First-principles data

With DFT-PBEsol, we obtain for ZrPb (space group Pnma) a N(E) within ~0.2 eV of E_F of 0.336 states/eV per atom.

Calculations on tetragonal Hf2SnBaO6 (space group P4/mmm) (at 5 GPa) with PBE0 yield a calculated minimum direct energy gap of 4.966 eV.